Calculated properties

Calculations on monoclinic Ca2PdTiO6 (P21/c) with HSE06 hybrid DFT yield a calculated Eg^dir of 1.89 eV.